{"formula": "Ga9In2Sr3", "sg": "Immm", "xc": "DFT (r2SCAN)", "reflectivity at 450 nm [%]": 65, "reflectivity at 550 nm [%]": 62, "reflectivity at 633 nm [%]": 61, "reflectivity at 650 nm [%]": 60}
{"formula": "Ho4Sb3", "sg": "I-43d", "xc": "r2SCAN+rVV10", "reflectivity at 450 nm [%]": 38, "reflectivity at 550 nm [%]": 34, "reflectivity at 633 nm [%]": 41, "reflectivity at 650 nm [%]": 40}